Computed values

Crystal  Symmetry  Method  Remark  E_mix (ref. Zn₄Sn₃SiP₈ and Cu₄Sn₃SiP₈, both C2) [meV/atom]
CuP₈SiSn₃Zn₃  C2  HSE06 hybrid DFT  doubtful: it includes the strain energy of another functional's geometry  8.166